Computed values

HSE06 on r2SCAN geometries predicts that an O atom (bonded to 1 In, 1 Ga and 2 Zn; 2.78 Å from the defect) at an O vacancy (charge +2; the missing O was bonded to 3 Ga; nearest metals Ga at 2.0 Å, Ga at 2.1 Å, Ga at 2.2 Å, Zn at 2.7 Å and Zn at 3.1 Å) in amorphous In-Ga-Zn oxide (In:Ga:Zn = 1:2:1) (remark: such values missed their lab check; a learned potential made the glass) has a C_Q(¹⁷O) of -3.31 MHz.

transition-state theory on optB88-vdW//r2SCAN+rVV10 predicts that (benzene)(1,3-cyclohexadiene)ruthenium adsorbed on a full inhibitor layer of acetic acid (bound by AcOH + OH* → C2H3O2* + H2O; 0.7 per nm²) on methylated a-SiO2 slab modeling SiOCH, bearing 2.8 Si-CH3 groups and 1.4 OH groups per nm² (A = 1.45 nm² per cell) (remark: not checked against measurements; one patch of a glass that a learned potential made; the slab may have a lower form; with estimated vibrations) has a decadic logarithm of the molecular desorption rate constant in s⁻¹ at 150 °C of 9.8, a decadic logarithm of the molecular desorption rate constant in s⁻¹ at 250 °C of 11.4 and a decadic logarithm of the molecular desorption rate constant in s⁻¹ at 350 °C of 12.4.

DFT-r2SCAN gives a random wurtzite Ga0.25Al0.75N alloy an average Bader atomic charge of Al of 2.50 e, an average Bader atomic charge of Ga of 1.66 e and an average Bader atomic charge of N of -2.29 e.

DFT-r2SCAN predicts that interstitial Li in alpha-Al2O3 [R-3c] (charge +1) has a smallest eigenvalue of the on-site force-constant matrix of Li of 5.9 eV/Å², a middle eigenvalue of the on-site force-constant matrix of Li of 5.9 eV/Å² and an on-site IFC of Li (stiffest axis) of 17.6 eV/Å².

r2SCAN+rVV10 predicts that the etch step SOCl2(g) → Cl (on 1 Hf) + SOCl (on 2 Hf and 1 O) (SOCl2 breaking its S-Cl bond) on bare monoclinic HfO2(-111) (1.31 nm² cell) (remark: not checked against measurements; no saddle was found; the path starts from an adduct; the saddle covers only a later part of the step) has an activation energy from the initial state of 0.00 eV.

DFT-r2SCAN predicts that an O atom (bonded to 2 In and 1 Zn; 2.71 Å from the defect) at an O vacancy (charge 0; the missing O was bonded to 3 In and 1 Ga; nearest metals Ga at 1.7 Å, In at 2.2 Å, In at 2.5 Å, In at 2.6 Å and Zn at 3.1 Å) in amorphous 1:3:2 indium-gallium-zinc oxide (remark: such values missed their lab check; a learned potential made the glass) has a C_Q(¹⁷O) of 5.38 MHz and an EFG asymmetry parameter η of 0.58.

r2SCAN+rVV10 predicts that indium-doped Ga0.75Sc0.25N, hexagonal BN-like polymorph with planarity enforced, 16.7% cation-site doping (zero stress, one Ga28Sc12In8N48 special quasirandom structure (SQS)) (remark: not checked against measurements) has an a of 3.482 angstrom and a lattice constant c of 4.635 angstrom.

DFT-r2SCAN gives an O atom (bonded to 3 Ga; 3.72 Å from the defect) at an O vacancy (charge 0; the missing O was bonded to 3 Ga; nearest metals Ga at 1.2 Å, Ga at 1.9 Å, Ga at 2.5 Å, Ga at 3.3 Å and Ga at 3.4 Å) in amorphous form of Ga2O3 (remark: such values missed their lab check; a learned potential made the glass; includes a lasting rearrangement of the glass) a C_Q(¹⁷O) of 3.26 MHz and an EFG asymmetry parameter η of 0.07.

rev-vdW-DF2//r2SCAN+rVV10 predicts that the reaction N-H* + Ru(PhEt)(Et-chd) → N-Ru(Et-chd)(PhEt·H)* (Ru(PhEt)(Et-chd) = (1-ethyl-1,4-cyclohexadiene)(ethylbenzene)ruthenium) at a full inhibitor layer of acetic acid (bound by AcOH + NH2* → C2H3O2* + NH3; 4.3 per nm²) on a-Si3N4 with 4.3 NH2/nm² and 4.3 NH/nm² (A = 1.16 nm² per cell) (remark: not checked against measurements; crowded by its periodic images; its edge-sharing tetrahedra may be unusually reactive; one patch of a glass that a learned potential made; the slab has a lower form) has a surface reaction barrier starting from the adsorbed state of 3.37 eV.

ωB97X-D3(BJ) predicts that gaseous AlMe(dmae)⁺ (singlet, cation of: (2-dimethylaminoethoxo)(methyl)aluminium) has an E_ZPE of 5.008 eV.

rev-vdW-DF2 gives fluorine adatom on the (211) surface of rhodium (remark: this method missed its lab check on binding energies) a ΔG_ads (harmonic approximation, 200 °C, 10 Pa) of -3.31 eV, a ΔG_ads (harmonic approximation, 300 °C, 10 Pa) of -3.10 eV and a ΔG_ads (harmonic approximation, 400 °C, 10 Pa) of -2.90 eV.

harmonic transition-state theory on rev-vdW-DF2 predicts that the surface dissociation step ScCl3* + * → ScCl2* + Cl* on Al/Sc-terminated Al3Sc(111) (remark: this method missed its lab check on barriers) has a base-10 logarithm of the forward reaction rate constant in s⁻¹ at 200 °C of 5.3, a base-10 logarithm of the forward reaction rate constant in s⁻¹ at 300 °C of 6.6, a base-10 logarithm of the forward reaction rate constant in s⁻¹ at 400 °C of 7.5, a base-10 logarithm of the per-site reverse rate constant in s⁻¹ at 300 °C and unit coverages of 12.0 and a log10 of the reaction probability per incident gas molecule at 300 °C of 0.0.

r2SCAN+rVV10 predicts that an unsupported (101) nanosheet comprising 5 cationic layers of t-Hf0.5Zr0.5O2 (P42/nmc) (clean film at a biaxial strain of -3%, Hf planes alternating with Zr planes, indexed to a 3.6 × 3.6 × 5.2 Å bulk cell) (remark: not checked against measurements) has a mean cation Bader charge QB in cation layer 1 from the positively polarised surface of 2.67 e, a mean cation Bader charge QB in cation layer 2 from the positively polarised surface of 2.68 e, a mean cation Bader charge QB in cation layer 3 from the positively polarised surface of 2.68 e, a mean cation Bader charge QB in cation layer 4 from the positively polarised surface of 2.68 e and a mean cation Bader charge QB in cation layer 5 from the positively polarised surface of 2.68 e.

ωB97X-D3(BJ) gives the gas-phase oxidative addition Ir(C2H4)Cp + H2O → IrH(C2H4)Cp(OH) a 298 K reaction entropy at 1 bar of -155.1 J/(mol K) and a zero-point energy correction to the reaction enthalpy of 10.3 kJ mol⁻¹.

DFT-r2SCAN predicts that self-trapped holes (a peroxide at charge +2) in amorphous In-Zn oxide (In:Zn = 1:3) (Fermi level at the conduction band minimum, against the perfect film) (remark: a learned potential made the glass; not checked against measurements, and a related check on crystals missed) has a standard deviation over sites at the top of the valence band of the formation energy (charge +2) of 0.48 eV.

r2SCAN with HSE06 band edges predicts that fluorine in an interstitial position (F(i)) in cubic STO (using elemental reference phases for the atomic chemical potentials) (remark: a lower state may be missing; not checked against measurements) has a formation energy with the Fermi level at midgap of -0.77 eV and a ground-state defect charge for EF − EV = Eg/2 of 1 e.

LAK on r2SCAN geometries gives an O atom (bonded to 1 In, 1 Ga and 1 Zn; 3.35 Å from the defect) at interstitial H (charge +1; as a hydroxyl; nearest metals Ga at 2.4 Å, In at 2.6 Å, In at 2.7 Å, In at 2.8 Å and In at 3.1 Å) in amorphous 2:1:3 indium-gallium-zinc oxide (remark: such values missed their lab check; a learned potential made the glass) a C_Q(¹⁷O) of 4.65 MHz.

RPBE + harmonic transition-state theory on rescaled rev-vdW-DF2 geometries and vibrations predicts that fluorine ingress at the (111) face of copper (F coverage 2.0 × 10¹⁴ cm⁻², on-surface → subsurface (to 2.15 Å depth), lowest-energy site for each) (remark: not checked against measurements) has a common logarithm of the first-order rate constant (s⁻¹) at 200 °C of -16.2, a common logarithm of the first-order rate constant (s⁻¹) at 300 °C of -11.2 and a common logarithm of the first-order rate constant (s⁻¹) at 400 °C of -7.7.

r2SCAN+rVV10//rev-vdW-DF2 gives the formation of Al(CH3CH(CH2)CH3)3F* and TiF3* from Al(CH3CH(CH2)CH3)3* and TiF4* on the Al termination of Al3Ti(110) (remark: this method puts whole depositions too far uphill; may include the slab's own magnetism) a reaction energy for separately adsorbed reactants and products of 0.26 eV.

rev-vdW-DF2//r2SCAN+rVV10 predicts that the removal of one surface atom as GeCl(g) on Si0.5Ge0.5(100)-(2×1) surface, each dimer atom capped by one Cl (surface area of 1.23 nm² per cell) (remark: not checked against measurements; an upper bound; one random arrangement of the alloy) has an energy of removal at the most favourable site found, using surface ligands where any are needed of 4.45 eV.

PBE0-D3(BJ)/SMD//B3LYP-D4 with no outer waters and a literature proton hydration energy predicts that the acid dissociation [WO2(H3SiO4)(OH)(H2O)2] ⇌ [WO3(H3SiO4)]⁻ + H⁺ + 2 H2O in water (ligand, in any protonation state: silicate) (remark: the same calculation in ωB97M-V/SMD missed its lab check; the method's mean absolute error on like measurements is 4.1 log units) has a −log Ka at 25 °C of 1.3.

r2SCAN+rVV10//rev-vdW-DF2 predicts that CH3CH2CH3* dissociation to CH3CH2CH2* + H* over ε-TaN(10-11) with N termination (remark: the same calculation in rev-vdW-DF2 missed its lab check) has a reaction barrier measured from the adsorbed reactant of 0.40 eV and a transition-state energy relative to the gas-phase reactant of -0.41 eV.

r2SCAN+rVV10 gives the etch step (*Si)SiF3 + HF(g) → *SiH + SiF4(g) (HF breaking the last Si-Si back bond; once the site has reacted with 2 HF) on Si(111), with one H on each top Si atom (1.15 nm² cell) a difference in zero-point energy between the transition state and the adsorbed state (TS minus adsorbed) of -0.12 eV, a ZPE(TS) − ZPE(separated reactants) of -0.06 eV, a ZPE correction to the adsorption energy before reaction of 0.06 eV and a zero-point correction to ΔEr, non-interacting reactants to non-interacting products of 0.02 eV.

r2SCAN+rVV10 gives a surface Zn atom (bonded to 3 O, and to O of the adsorbate; 3.4 Å below the adsorbate-free surface's top heavy atom) beside the adsorbed product of the step O-Zr(NEtMe)3* + H2O → O-Zr(NEtMe)2(OH)* + HNEtMe (earlier: Zr(NEtMe)4 binds at O-H and loses NEtMe as HNEtMe) on OH-terminated amorphous InGaZnO4 (6.9 OH nm⁻²) (θ = 0.86 nm⁻²) (remark: one small patch, and a learned potential made the glass; the surface is metastable, as it has a lower form; the product may have lower forms) a shortest Zn–O bond length of 1.89 angstrom, a Zn-O bond length (max) of 2.02 angstrom and a Zn–O bond length to the adsorbate of 1.97 angstrom.

ωB97M-V//ωB97X-D3(BJ) gives MoF6 + (CH3)3CNH2 → Mo((CH3)3CNH)F5 + HF (protonolysis, gas phase) an Eckart transmission coefficient for the highest-energy transition state at 100 °C of 1, an Eckart transmission coefficient for the highest-energy transition state at 200 °C of 1, an Eckart transmission coefficient for the highest-energy transition state at 300 °C of 1 and an Eckart transmission coefficient for the highest-energy transition state at 400 °C of 1.

PBEsol on r2SCAN+rVV10 geometries gives a vacuum-separated ZrO2 (001) slab containing 2 cation planes and constructed from the non-centrosymmetric orthorhombic structure (space group Pca2_1) ([001] polar axis, fluorine replacing oxygen 2 for 1, 2 O replaced per 27 Å² on each face, face polarity from the unrelaxed cut) (remark: not checked against measurements; the film left that phase as it relaxed, and what it became depends on the search; rough, as the bare film leaves this phase) an E_sub per substitution of 2 F for one O on the pristine slab, using HF and producing H2O (negative when energetically favoured) of -2.167 eV.

PBEsol ΔSCF on r2SCAN+rVV10 geometries predicts that a Cl atom (in Cl2Si; bonded to Si) of reacted Si2Cl6 (split into ClSi (on W), Cl2Si (on W) and 3 × Cl (on W)) on bare W(110) slab (θ = 0.88 nm⁻²) (remark: its lab check passed, but had no case like this; other products may be lower) has a Cl 2p3/2 core-electron binding energy (CEBE) from EF on a scale anchored to one measured line of 198.91 eV.

r2SCAN-D4//ωB97X-D3(BJ) predicts that the gas-phase dissociative electron attachment e⁻ + Y(SH)3 → Y(SH)2 + SH⁻ (remark: not checked against measurements) has a thermochemical threshold at 0 K of 1.90 eV.

DFT-HSE06 predicts that Pb on Si's site in GeSi3 [P-4m2] (an ordered alloy, on the 2g site with 2 Si + 2 Ge neighbours at a mean 2.38 Å, with the pure elements as reservoirs) (remark: not checked against measurements) has a formation energy with the Fermi level at midgap of 1.22 eV, a ground-state defect charge for EF − EV = Eg/2 of 0.00 e and an E_form at the VBM (q = 0) of 1.22 eV.

DFT-r2SCAN gives the Σ5 (430)/(100)[001] asymmetric tilt grain boundary in diamond-cubic Ge a shortest distance between two germanium atoms of 2.41 angstrom.

DFT-r2SCAN gives gold incorporated on the gallium sublattice (Au(Ga)) in zinc-blende gallium phosphide (net magnetization 3 μB (q = +1), 2 μB (q = 0)) (remark: the spin is unsure; a lower electronic state was found; one charge would lose its carrier to a band; such values missed their lab check) an E_rel (q = +1, from the q = 0 geometry) of 0.13 eV, a SHR in charge state +1, from the geometry of charge state 0 of 9.1, a ħω_eff, charge state q = +1, along the +1/0 configuration coordinate of 13 meV, an E_rel (q = 0, from the q = +1 geometry) of 0.14 eV, a SHR in charge state 0, from the geometry of charge state +1 of 9.3 and a ħω_eff, charge state q = 0, along the +1/0 configuration coordinate of 13 meV.

DFT-r2SCAN gives Ti at the coincidence boundary between Mo (110) and TiN (001) (most favorable segregation site, 1 solute per 0.84 nm², supercell with 12:10 surface cells, rotation angle 26.2°, in-plane strains in TiN of -1.9% and -4.1%) (remark: an idealized interface, with no sites tried inside the TiN) a smallest Ti-N spacing around the Ti solute of 2.17 angstrom, a smallest Ti-Mo spacing around the Ti solute of 2.58 angstrom, a distance between the titanium solute and its closest titanium neighbor of 2.83 angstrom, a Bader charge on the Ti solute atom of 1.20 e, a Hirshfeld magnetic moment on the Ti solute atom of 0.00 Bohr magnetons and a V_Vor(Ti solute) of 17.1 Å³.